DFT results

We ran DFT-PBEsol on Cu substituting for Si (site 2 of 2) in kyanite (Al2SiO5) in P-1 (1 in 8) (remark: doubtful: the cell isn't fully relaxed) and found that its substitution energy E<sub>sub</sub> is 9.96 eV. When Sn incorporated on the Al sublattice (SnAl) (next to 4 As) in Al<sub>2</sub>Ga<sub>5</sub>P<sub>3</sub>As<sub>4</sub> in P1 (1 in 4) is calculated with DFT-PBEsol (remark: doubtful), the substitution energy E<sub>sub</sub> is 1.63 eV.